First-principles data

Crystal	System	Method	Remark	Result
rock-salt SrO with 4 Be for Sr in 16 formula units	one quasi-random cell, stress-free, space group P1	r2SCAN+rVV10	not checked against measurements	ECN of Sr 5.4; maximum Sr displacement from the ideal position 0.56 angstrom; maximum O displacement from the ideal position 0.89 angstrom
antipolar Pbca-Hf0.5Zr0.5O2 with 6.25% of the host cations replaced by strontium and 3.12% of the oxygen sites left vacant to compensate	clamped to the polar phase's (111) plane at +2% biaxial strain, in its own lowest orientation, one quasi-random Hf15Zr15Sr2O62 cell	r2SCAN+rVV10	-	effective coordination number (ECN) of Sr 6.6; mean bond length at Sr sites 2.505 angstrom; effective coordination number (ECN) of Hf 6.6; mean bond length at Hf sites 2.136 angstrom; effective coordination number (ECN) of Zr 6.4; mean bond length at Zr sites 2.150 angstrom